Computed values

We ran r2SCAN+rVV10 on the etch step *Al + *OH + HF(g) + HF(g) → *Al-F + HF(g) + H2O(g) (HF turning OH into H2O, with a second HF as the proton's relay) on AlN(10-10) with coadsorbed OH (one on each surface Al) and H (one on each surface N) (0.93 nm² cell) (remark: the surface is metastable, as it has a lower form) and found that its Al-F distance in the product between the atoms that were meant to bond is 3.38 Å.